crystal  case  functional  remark  result
pristine RuAl(110)  ordered monolayer of the alkyne C10H18 (R-C≡CH → RCC* + ½ H2, R = octyl)  optB88-vdW on rev-vdW-DF2 geometries  not checked against measurements; r2SCAN+rVV10's magnetism here may be an artefact; a small difference, which magnifies errors  ΔE_rxn per additional molecule for a coverage change from 3.19 to 3.99 nm⁻² (exothermic if negative) -3.8 eV; ΔE_rxn per additional molecule for a coverage change from 3.99 to 5.32 nm⁻² (exothermic if negative) -2.3 eV
bare hexagonal La2O3(0001)  ordered monolayer of the thiol C12H26S (R-SH → RS* + H*, R = dodecyl, H* on a surface anion)  BEEF-vdW on rev-vdW-DF2 geometries  not checked against measurements; a small difference, which magnifies errors; at one density or more, includes a rearrangement of the surface  ΔE_rxn per additional molecule for a coverage change from 2.99 to 3.74 nm⁻² (exothermic if negative) -3.2 eV; ΔE_rxn per additional molecule for a coverage change from 3.74 to 4.99 nm⁻² (exothermic if negative) 2.7 eV
bare NiAl(110)  ordered monolayer of the amine C10H6F17N (R-NH2 → RNH2*, R = 1H,1H,2H,2H-perfluorodecyl)  rev-vdW-DF2  not checked against measurements; a small difference, which magnifies errors  ΔE_rxn per additional molecule for a coverage change from 2.47 to 2.89 nm⁻² (exothermic if negative) -1.2 eV; ΔE_rxn per additional molecule for a coverage change from 2.89 to 3.46 nm⁻² (exothermic if negative) -1.2 eV
pristine GaN(10-10)  ordered monolayer of the amine C18H39N (R-NH2 → RNH2*, R = octadecyl)  optB88-vdW on rev-vdW-DF2 geometries  not checked against measurements; a small difference, which magnifies errors; at one density or more, protons moved, so the layer isn't quite the equation's product  ΔE_rxn per additional molecule for a coverage change from 2.43 to 3.04 nm⁻² (exothermic if negative) -4.5 eV; ΔE_rxn per additional molecule for a coverage change from 3.04 to 4.06 nm⁻² (exothermic if negative) -3.6 eV
bare (110)-oriented tungsten surface  ordered monolayer of the thiol C6HF5S (R-SH → RS* + ½ H2, R = pentafluorophenyl)  optB88-vdW on rev-vdW-DF2 geometries  not checked against measurements; a small difference, which magnifies errors; at one density or more, a packing with broken molecules is lower, so the layer may not last  ΔE_rxn per additional molecule for a coverage change from 2.83 to 3.54 nm⁻² (exothermic if negative) -2.6 eV; ΔE_rxn per additional molecule for a coverage change from 3.54 to 4.04 nm⁻² (exothermic if negative) -2.5 eV
bare (111)-oriented platinum surface  ordered monolayer of the phosphonic acid C18H39O3P (R-PO(OH)2 → RPO3H* + ½ H2, R = octadecyl)  optB88-vdW on rev-vdW-DF2 geometries  not checked against measurements; a small difference, which magnifies errors; at one density or more, includes a rearrangement of the surface  ΔE_rxn per additional molecule for a coverage change from 4.28 to 5.00 nm⁻² (exothermic if negative) -3.3 eV
bare rutile GeO2(110)  ordered monolayer of the alcohol C8H18O (R-OH → RO* + H*, R = octyl, H* on a surface anion)  optB88-vdW on rev-vdW-DF2 geometries  not checked against measurements; sensitive to the slab's thickness; a small difference, which magnifies errors; at one density or more, protons moved, so the layer isn't quite the equation's product  ΔE_rxn per additional molecule for a coverage change from 2.80 to 3.74 nm⁻² (exothermic if negative) -2.1 eV; ΔE_rxn per additional molecule for a coverage change from 3.74 to 4.20 nm⁻² (exothermic if negative) -1.0 eV
Si(111), with one H on each top Si atom  ordered monolayer of the alkene C8H3F5 (Si-H* + R-CH=CH2 → Si-CH2CH2R*, R = pentafluorophenyl)  BEEF-vdW on rev-vdW-DF2 geometries  not checked against measurements; a small difference, which magnifies errors  ΔE_rxn per additional molecule for a coverage change from 2.61 to 3.13 nm⁻² (exothermic if negative) -1.7 eV; ΔE_rxn per additional molecule for a coverage change from 3.13 to 3.91 nm⁻² (exothermic if negative) -2.1 eV
bare β-Ga2O3(010)  ordered monolayer of the thiol C12H26S (R-SH → RS* + H*, R = dodecyl, H* on a surface anion)  rev-vdW-DF2  not checked against measurements; the uncoated surface has a lower, rebuilt form; a small difference, which magnifies errors; at one density or more, includes a rearrangement of the surface  ΔE_rxn per additional molecule for a coverage change from 2.91 to 4.37 nm⁻² (exothermic if negative) -2.3 eV
bare (111)-oriented rhodium surface  ordered monolayer of the thiol C11H22S (R-SH → RS* + ½ H2, R = undec-10-enyl)  r²SCAN+rVV10 on rev-vdW-DF2 geometries  not checked against measurements; a small difference, which magnifies errors  ΔE_rxn per additional molecule for a coverage change from 4.02 to 4.60 nm⁻² (exothermic if negative) -2.6 eV; ΔE_rxn per additional molecule for a coverage change from 4.60 to 5.36 nm⁻² (exothermic if negative) -1.6 eV
pristine RuO2(110)  ordered monolayer of the carboxylic acid C5H10O2 (R-COOH → RCOO* + H*, R = butyl, H* on a surface anion)  rev-vdW-DF2  not checked against measurements; r2SCAN+rVV10's magnetism here may be an artefact; a small difference, which magnifies errors; at one density or more, without spin, though the layer may be magnetic  ΔE_rxn per additional molecule for a coverage change from 2.55 to 3.40 nm⁻² (exothermic if negative) -1.4 eV
bare Pd(111)  ordered monolayer of the thiol C10H5F17S (R-SH → RS* + ½ H2, R = 1H,1H,2H,2H-perfluorodecyl)  r²SCAN+rVV10 on rev-vdW-DF2 geometries  not checked against measurements; r2SCAN+rVV10's magnetism here may be an artefact; a small difference, which magnifies errors  ΔE_rxn per additional molecule for a coverage change from 2.54 to 3.05 nm⁻² (exothermic if negative) -2.5 eV; ΔE_rxn per additional molecule for a coverage change from 3.05 to 3.81 nm⁻² (exothermic if negative) -2.0 eV
TiO2(101) (anatase, clean surface)  ordered monolayer of the phosphonic acid C11H23O3P (R-PO(OH)2 → RPO3H* + H*, R = undec-10-enyl, H* on a surface anion)  rev-vdW-DF2  not checked against measurements; a small difference, which magnifies errors  ΔE_rxn per additional molecule for a coverage change from 2.58 to 3.45 nm⁻² (exothermic if negative) -2.6 eV
bare (110)-oriented tantalum surface  ordered monolayer of the alcohol C8H18O (R-OH → RO* + ½ H2, R = octyl)  r²SCAN+rVV10 on rev-vdW-DF2 geometries  not checked against measurements; a small difference, which magnifies errors  ΔE_rxn per additional molecule for a coverage change from 3.72 to 4.35 nm⁻² (exothermic if negative) -2.8 eV; ΔE_rxn per additional molecule for a coverage change from 4.35 to 5.21 nm⁻² (exothermic if negative) -2.2 eV
pristine AlN(10-10)  ordered monolayer of the alcohol C12H26O (R-OH → RO* + H*, R = dodecyl, H* on a surface anion)  BEEF-vdW on rev-vdW-DF2 geometries  not checked against measurements; a small difference, which magnifies errors  ΔE_rxn per additional molecule for a coverage change from 2.59 to 3.24 nm⁻² (exothermic if negative) -4.0 eV; ΔE_rxn per additional molecule for a coverage change from 3.24 to 4.32 nm⁻² (exothermic if negative) -3.2 eV
pristine α-Al2O3(0001)  ordered monolayer of the carboxylic acid C8H8O2 (R-COOH → RCOO* + H*, R = benzyl, H* on a surface anion)  rev-vdW-DF2  not checked against measurements; a small difference, which magnifies errors  ΔE_rxn per additional molecule for a coverage change from 2.56 to 3.41 nm⁻² (exothermic if negative) -2.2 eV
bare (111)-oriented gold surface  ordered monolayer of the sulfonic acid C4H10O3S (R-SO3H → RSO3* + ½ H2, R = butyl)  r²SCAN+rVV10 on rev-vdW-DF2 geometries  not checked against measurements; without the herringbone reconstruction; a small difference, which magnifies errors  ΔE_rxn per additional molecule for a coverage change from 3.43 to 3.92 nm⁻² (exothermic if negative) -1.3 eV; ΔE_rxn per additional molecule for a coverage change from 3.92 to 4.58 nm⁻² (exothermic if negative) -0.8 eV
bare (100)-oriented copper surface  ordered monolayer of the thiol C7H8S (R-SH → RS* + ½ H2, R = benzyl)  BEEF-vdW on rev-vdW-DF2 geometries  not checked against measurements; without the metal adatoms that real thiolates bind; a small difference, which magnifies errors  ΔE_rxn per additional molecule for a coverage change from 3.94 to 4.51 nm⁻² (exothermic if negative) -0.8 eV; ΔE_rxn per additional molecule for a coverage change from 4.51 to 5.26 nm⁻² (exothermic if negative) 0.1 eV
4H-SiC(0001), with one OH on each top Si atom  ordered monolayer of the aminosilane C14H16F17NSi (O-H* + R-SiMe2(NMe2) → O-SiMe2R* + HNMe2, R = 1H,1H,2H,2H-perfluorodecyl)  optB88-vdW on rev-vdW-DF2 geometries  not checked against measurements; on the hexagonally stacked one of this polytype's two terraces; a small difference, which magnifies errors; at one density or more, the reference surface relaxed to a lower form  ΔE_rxn per additional molecule for a coverage change from 2.04 to 2.44 nm⁻² (exothermic if negative) -0.5 eV; ΔE_rxn per additional molecule for a coverage change from 2.44 to 3.05 nm⁻² (exothermic if negative) -1.3 eV
pristine ZrN(100)  ordered monolayer of the amine C6H7N (R-NH2 → RNH2*, R = phenyl)  rev-vdW-DF2  not checked against measurements; a small difference, which magnifies errors  ΔE_rxn per additional molecule for a coverage change from 3.18 to 3.82 nm⁻² (exothermic if negative) -1.0 eV; ΔE_rxn per additional molecule for a coverage change from 3.82 to 4.77 nm⁻² (exothermic if negative) -0.4 eV
bare MgO(100)  ordered monolayer of the thiol C18H38S (R-SH → RS* + H*, R = octadecyl, H* on a surface anion)  optB88-vdW on rev-vdW-DF2 geometries  not checked against measurements; a small difference, which magnifies errors; at one density or more, protons moved, so the layer isn't quite the equation's product  ΔE_rxn per additional molecule for a coverage change from 3.25 to 3.79 nm⁻² (exothermic if negative) -2.6 eV; ΔE_rxn per additional molecule for a coverage change from 3.79 to 4.55 nm⁻² (exothermic if negative) -3.0 eV
bare rutile SnO2(110)  ordered monolayer of the sulfonic acid C18H38O3S (R-SO3H → RSO3* + H*, R = octadecyl, H* on a surface anion)  optB88-vdW on rev-vdW-DF2 geometries  not checked against measurements; sensitive to the slab's thickness; a small difference, which magnifies errors; at one density or more, not every molecule is bonded to the surface  ΔE_rxn per additional molecule for a coverage change from 3.11 to 4.66 nm⁻² (exothermic if negative) -3.3 eV
bare (111)-oriented iridium surface  ordered monolayer of the carboxylic acid C8H8O2 (R-COOH → RCOO* + ½ H2, R = benzyl)  rev-vdW-DF2  not checked against measurements; a thicker slab probably binds a little more strongly; a small difference, which magnifies errors  ΔE_rxn per additional molecule for a coverage change from 3.93 to 4.49 nm⁻² (exothermic if negative) 0.5 eV; ΔE_rxn per additional molecule for a coverage change from 4.49 to 5.24 nm⁻² (exothermic if negative) 0.0 eV
bare WC(0001), ending in W  ordered monolayer of the thiol C12H26S (R-SH → RS* + ½ H2, R = dodecyl)  r²SCAN+rVV10 on rev-vdW-DF2 geometries  not checked against measurements; a small difference, which magnifies errors  ΔE_rxn per additional molecule for a coverage change from 3.90 to 4.55 nm⁻² (exothermic if negative) -3.1 eV; ΔE_rxn per additional molecule for a coverage change from 4.55 to 5.47 nm⁻² (exothermic if negative) -1.3 eV
clean wz-ZnO(10-10) surface  ordered monolayer of the alcohol C4H10O (R-OH → RO* + H*, R = butyl, H* on a surface anion)  rev-vdW-DF2  not checked against measurements; a small difference, which magnifies errors; at one density or more, protons moved, so the layer isn't quite the equation's product  ΔE_rxn per additional molecule for a coverage change from 2.98 to 3.98 nm⁻² (exothermic if negative) -1.7 eV; ΔE_rxn per additional molecule for a coverage change from 3.98 to 4.47 nm⁻² (exothermic if negative) -1.3 eV
bare (111)-oriented nickel surface  ordered monolayer of the thiol C6H6S (R-SH → RS* + ½ H2, R = phenyl)  rev-vdW-DF2  not checked against measurements; a small difference, which magnifies errors; at one density or more, a ring has leant over, and binds through its carbons  ΔE_rxn per additional molecule for a coverage change from 3.21 to 3.85 nm⁻² (exothermic if negative) -1.6 eV; ΔE_rxn per additional molecule for a coverage change from 3.85 to 4.81 nm⁻² (exothermic if negative) -1.5 eV
bare (0001)-oriented rhenium surface  ordered monolayer of the amine C10H6F17N (R-NH2 → RNH2*, R = 1H,1H,2H,2H-perfluorodecyl)  BEEF-vdW on rev-vdW-DF2 geometries  not checked against measurements; a small difference, which magnifies errors  ΔE_rxn per additional molecule for a coverage change from 2.54 to 3.05 nm⁻² (exothermic if negative) 0.0 eV; ΔE_rxn per additional molecule for a coverage change from 3.05 to 3.81 nm⁻² (exothermic if negative) -2.1 eV
bare TiN(100)  ordered monolayer of the carboxylic acid C19H38O2 (R-COOH → RCOO* + ½ H2, R = octadecyl)  rev-vdW-DF2  not checked against measurements; a small difference, which magnifies errors  ΔE_rxn per additional molecule for a coverage change from 3.20 to 3.74 nm⁻² (exothermic if negative) -4.5 eV; ΔE_rxn per additional molecule for a coverage change from 3.74 to 4.48 nm⁻² (exothermic if negative) -4.0 eV
bare (111)-oriented aluminum surface  ordered monolayer of the carboxylic acid C5H10O2 (R-COOH → RCOO* + ½ H2, R = butyl)  r²SCAN+rVV10 on rev-vdW-DF2 geometries  not checked against measurements; a thicker slab binds a little more weakly; a small difference, which magnifies errors  ΔE_rxn per additional molecule for a coverage change from 3.63 to 4.15 nm⁻² (exothermic if negative) -1.7 eV; ΔE_rxn per additional molecule for a coverage change from 4.15 to 4.84 nm⁻² (exothermic if negative) -2.2 eV
bare Nb(110)  ordered monolayer of the thiol C12H26S (R-SH → RS* + ½ H2, R = dodecyl)  optB88-vdW on rev-vdW-DF2 geometries  not checked against measurements; a small difference, which magnifies errors  ΔE_rxn per additional molecule for a coverage change from 3.72 to 4.34 nm⁻² (exothermic if negative) -4.2 eV; ΔE_rxn per additional molecule for a coverage change from 4.34 to 5.21 nm⁻² (exothermic if negative) -3.0 eV
H-terminated diamond(111), with one H on each top C atom  ordered monolayer of the alkene C12H7F17 (C-H* + R-CH=CH2 → C-CH2CH2R*, R = 1H,1H,2H,2H-perfluorodecyl)  r²SCAN+rVV10 on rev-vdW-DF2 geometries  not checked against measurements; a small difference, which magnifies errors  ΔE_rxn per additional molecule for a coverage change from 2.61 to 3.04 nm⁻² (exothermic if negative) -2.6 eV; ΔE_rxn per additional molecule for a coverage change from 3.04 to 3.65 nm⁻² (exothermic if negative) -0.6 eV